RPBE//rev-vdW-DF2 gives the H-transfer step from adsorbed CCHCHCHCHC to the Ir(100) surface, CCHCHCHCHC* → CCHCHCHCC* + H* an energy barrier for the surface reaction from the adsorbed initial state of 0.54 eV.

ωB97M-V/SMD//B3LYP-D4 gives the aqueous oxidation of the Ga-P bond of Ga(OH)2(H2O)-PH2 (a cluster model of GaP) by HO2⁻ (3 further explicit waters, etchant at 1 mol/L, multistep oxidation) (remark: this method missed its lab check; probably too high, as this functional overestimates saddles with a long O-O bond; the metal has fewer neighbors than in many solids, so may react far more easily than its film; the metal may hold too few waters; ωB97M-V's barriers on metals are below measured ones) a log10 of the Eyring rate constant per bond (s⁻¹) at 25 °C and 1 M etchant of -6.9.